DFT results

compound, system, method, remark, result
Ga-O bond breaking by H2PO4⁻(aq) in Ga2O3 modeled as a Ga(OH)2(H2O)-OGa(OH)2(H2O) cluster, "3 further explicit waters, etchant at 1 mol/L, an alternative to the lowest path found, a path on which the metal first binds the new group", ωB97M-V/SMD//B3LYP-D4, "this method missed its lab check; the metal has fewer neighbors than in many solids, so may react far more easily than its film; the metal may hold too few waters; ωB97M-V's barriers on metals are below measured ones; forms with a further bridge, which can be much lower, were left out", Gibbs free energy barrier at 25 °C (largest rise from the reactants or any preceding minimum) 22.6 kJ mol⁻¹
Si–C bond cleavage by aqueous OH⁻ in the low-k organosilicate cluster model Si(OH)2F-CH3, "3 further explicit waters, etchant at 1 mol/L, associative path", r²SCAN-D4/SMD//B3LYP-D4, this method missed its lab check, Gibbs free energy barrier at 25 °C (largest rise from the reactants or any preceding minimum) 133.2 kJ mol⁻¹; common logarithm of the transition-state theory (TST) rate per bond per second in 1 molar etchant at 25 °C -10.5
aqueous Si-N bond scission in Si(NH2)F2-N(SiH3)2 (a cluster representing silicon nitride) by HF in the presence of H3O⁺, "3 further explicit waters, etchant at 1 mol/L, its parts already together, associative path", PBE0-D3(BJ)/SMD//B3LYP-D4, "this method missed its lab check; probably overstates the barrier, as another protonated group would leave first; ωB97M-V's Si-N barriers are far below those from measured etch rates", Gibbs free energy barrier at 25 °C (largest rise from the reactants or any preceding minimum) 31.0 kJ mol⁻¹; log10 of the pseudo-first-order Eyring rate constant per bond in s⁻¹ at 25 °C and 1 mol/L preassociated etchant 7.4
"aqueous Si(CH3)(OH)2-NHSiH3 + HF + H3O⁺ reaction (Si–N cleavage, SiCN cluster model)", "3 further explicit waters, etchant at 1 mol/L, its parts already together, associative path", r²SCAN-D4/SMD//B3LYP-D4, this method missed its lab check; ωB97M-V's Si-N barriers are far below those from measured etch rates, Gibbs free energy barrier at 25 °C (largest rise from the reactants or any preceding minimum) 23.2 kJ mol⁻¹; log10 of the pseudo-first-order Eyring rate constant per bond in s⁻¹ at 25 °C and 1 mol/L preassociated etchant 8.7
"the aqueous cleavage of the Si-H bond of Si(OH)-H on an edge of a ten-atom cage cut from silicon and capped with H, as on a (100) face (a cluster model of silicon) by OH⁻", "3 further explicit waters, etchant at 1 mol/L, associative path", r²SCAN-D4/SMD//B3LYP-D4, this method missed its lab check, Gibbs free energy barrier at 25 °C (largest rise from the reactants or any preceding minimum) 69.4 kJ mol⁻¹; common logarithm of the transition-state theory (TST) rate per bond per second in 1 molar etchant at 25 °C 0.6
aqueous-phase scission of the silicon–oxygen bond in Si(OSiH3)(OH)2-OH (a molecular model for SiO2) by HF, "3 further explicit waters, etchant at 1 mol/L, an alternative to the lowest path found, associative path", DLPNO-CCSD(T)/CBS//B3LYP-D4 plus ωB97M-V/SMD solvation, this method missed its lab check, Gibbs free energy barrier at 25 °C (largest rise from the reactants or any preceding minimum) 72.1 kJ mol⁻¹
Ge–O bond cleavage in Ge(OH)2F-OSiH3 (a cluster model of SiGe oxide) by aqueous OH⁻, "3 further explicit waters, etchant at 1 mol/L, associative path", LC-ωPBE-D3(BJ)/SMD//B3LYP-D4, this method missed its lab check, Gibbs free energy barrier at 25 °C (largest rise from the reactants or any preceding minimum) 49.7 kJ mol⁻¹; common logarithm of the transition-state theory (TST) rate per bond per second in 1 molar etchant at 25 °C 4.1
the aqueous cleavage of the Sc-N bond of Sc(OH)2(H2O)-NHSc(OH)2(H2O) (a cluster model of ScN) by H3PO4, "3 further explicit waters, etchant at 1 mol/L, a path on which the metal first binds the new group", ωB97M-V/SMD//B3LYP-D4, "this method missed its lab check; rough, as its top isn't a saddle; the metal has fewer neighbors than in many solids, so may react far more easily than its film; the metal may hold too few waters; ωB97M-V's barriers on metals are below measured ones; forms with a further bridge, which can be much lower, were left out", Gibbs free energy barrier at 25 °C (largest rise from the reactants or any preceding minimum) 54.5 kJ mol⁻¹; common logarithm of the transition-state theory (TST) rate per bond per second in 1 molar etchant at 25 °C 3.3
Si-N bond breaking by HF(aq) in a cluster model of polysilazane or H-rich silicon nitride (SiH3-NHSiH3), "3 further explicit waters, etchant at 1 mol/L, associative path", DLPNO-CCSD(T)/CBS//B3LYP-D4 plus ωB97M-V/SMD solvation, this method missed its lab check; ωB97M-V's Si-N barriers are far below those from measured etch rates, Gibbs free energy barrier at 25 °C (largest rise from the reactants or any preceding minimum) 64.0 kJ mol⁻¹; common logarithm of the transition-state theory (TST) rate per bond per second in 1 molar etchant at 25 °C 1.6
aqueous cleavage of the Hf-O bond of Hf(OH)3-OSi(OH)3 (a cluster model of a silicate of Hf) by acid hydrolysis with H3O⁺, "3 further explicit waters, etchant at 1 mol/L, hydrolysis", r²SCAN-D4/SMD//B3LYP-D4, "this method missed its lab check; the metal has fewer neighbors than in many solids, so may react far more easily than its film; the metal may hold too few waters; ωB97M-V's barriers on metals are below measured ones; forms with a further bridge, which can be much lower, were left out", Gibbs free energy barrier at 25 °C (largest rise from the reactants or any preceding minimum) 59.3 kJ mol⁻¹; common logarithm of the transition-state theory (TST) rate per bond per second in 1 molar etchant at 25 °C 2.4
HCl-induced splitting of the Si–N bond in a water-solvated silicon nitride cluster (Si(NH2)3-NH2), "3 further explicit waters, etchant at 1 mol/L, its parts already together, an alternative to the lowest path found, associative path", r²SCAN-D4/SMD//B3LYP-D4, this method missed its lab check; ωB97M-V's Si-N barriers are far below those from measured etch rates, Gibbs free energy barrier at 25 °C (largest rise from the reactants or any preceding minimum) 59.1 kJ mol⁻¹
neutral Ge–Si bond hydrolysis in GeH2(OH)–SiH3 (SiGe cluster model) in water, "3 further explicit waters, in pure water, direct path with no adduct", ωB97M-V/C-PCM//B3LYP-D4, this method missed its lab check; ωB97M-V's barriers for Ge and SiGe are far above those from measured etch rates, Gibbs free energy barrier at 25 °C (largest rise from the reactants or any preceding minimum) 177.4 kJ mol⁻¹; decadic logarithm of the Eyring–Polanyi rate per bond in s⁻¹ at 25 °C in neat water -18.3
aqueous cleavage of the Si-N bond of Si(NHSiH3)2F-NHSiH3 (a cluster model of silicon nitride) by water (helped by NH4⁺), "3 further explicit waters, etchant at 1 mol/L, associative path", PBE0-D3(BJ)/SMD//B3LYP-D4, this method missed its lab check; ωB97M-V's Si-N barriers are far below those from measured etch rates, Gibbs free energy barrier at 25 °C (largest rise from the reactants or any preceding minimum) 69.2 kJ mol⁻¹; common logarithm of the transition-state theory (TST) rate per bond per second in 1 molar etchant at 25 °C 0.7
"Si–O bond scission in aqueous Si(OSiH3)2(OCH3)-OSiH3, a molecular model of SiO2, by H2O with the aid of H3PO4", "3 further explicit waters, etchant at 1 mol/L, associative path", ωB97M-V/C-PCM//B3LYP-D4, this method missed its lab check, Gibbs free energy barrier at 25 °C (largest rise from the reactants or any preceding minimum) 123.5 kJ mol⁻¹; common logarithm of the transition-state theory (TST) rate per bond per second in 1 molar etchant at 25 °C -8.8
"Si nitride Si-N bond cleavage by H2PO4⁻ (Si(OH)3-N(SiH3)2 cluster, aqueous phase)", "3 further explicit waters, etchant at 1 mol/L, associative path", LC-ωPBE-D3(BJ)/SMD//B3LYP-D4, this method missed its lab check; ωB97M-V's Si-N barriers are far below those from measured etch rates, Gibbs free energy barrier at 25 °C (largest rise from the reactants or any preceding minimum) 60.0 kJ mol⁻¹; common logarithm of the transition-state theory (TST) rate per bond per second in 1 molar etchant at 25 °C 2.3
"Ge–H bond-breaking reaction of GeH(SiH3)2–H, a cluster model for SiGe, with OH⁻(aq)", "3 further explicit waters, etchant at 1 mol/L, direct path with no adduct", DLPNO-CCSD(T)/CBS//B3LYP-D4 plus ωB97M-V/SMD solvation, this method missed its lab check; ωB97M-V's barriers for Ge and SiGe are far above those from measured etch rates, Gibbs free energy barrier at 25 °C (largest rise from the reactants or any preceding minimum) 139.5 kJ mol⁻¹; common logarithm of the transition-state theory (TST) rate per bond per second in 1 molar etchant at 25 °C -11.6